Mo segregated at the Σ5 (210)[001] symmetric tilt grain boundary in fcc Cu (substitutional at a Cu site 1.1 Å from the GB plane, one solute per 0.86 nm²) was studied in r²SCAN (remark: this method missed its lab check), where its segregation energy from a substitutional site in bulk Cu (negative if bound) equals 0.15 eV.